Pd2La2O5 (P42/m, no. 84)
functional: DFT (r2SCAN)
remark: without LO-TO splitting
top optical phonon: 563 cm-1

Ba3Ta4O12 (Im-3m)
functional: DFT (r2SCAN)
remark: without LO-TO splitting
top optical phonon: 733 cm-1

Cr4CoNiS8 (F-43m, no. 216)
functional: r²SCAN+U
remark: without LO-TO splitting
top optical phonon: 383 cm-1

BaAgC2O6 (C2/c, no. 15)
functional: DFT (r2SCAN)
remark: without LO-TO splitting
top optical phonon: 1528 cm-1

ZrSm2S5 (Pnma, no. 62)
functional: DFT (r2SCAN)
remark: without LO-TO splitting
top optical phonon: 350 cm-1

ZrCaGeO5 (P-1, no. 2)
functional: DFT (r2SCAN)
remark: without LO-TO splitting
top optical phonon: 858 cm-1

gamma′-AlNi3 (Pm-3m, no. 221)
functional: DFT (r2SCAN)
remark: without LO-TO splitting
top optical phonon: 345 cm-1

Ca4LaO10B3 (Cm, no. 8)
functional: DFT (r2SCAN)
remark: without LO-TO splitting
top optical phonon: 1342 cm-1

PaNaRb2Te4 (P2/m, no. 10)
functional: r²SCAN+rVV10
remark: without LO-TO splitting
top optical phonon: 173 cm-1

Ni3Sn-type Al3La
functional: DFT (r2SCAN)
remark: without LO-TO splitting
top optical phonon: 330 cm-1

MnN2O6 (Pa-3, no. 205)
functional: r²SCAN+U
remark: without LO-TO splitting
top optical phonon: 1470 cm-1

AgBO2 (C2/m)
functional: DFT (r2SCAN)
remark: without LO-TO splitting
top optical phonon: 1233 cm-1